Stillinger-Weber (force field) predicts that trigonal ZnHg$_{5}$S$_{2}$Te$_{4}$ (P3m1, no. 156) (uniaxially strained by +2% along [1-100], zero transverse strain) has an energy difference ΔE with respect to the unstrained lattice of 2.735 meV per atom and a σ$_{uniaxial}$ (tensile > 0) of 1.490 GPa.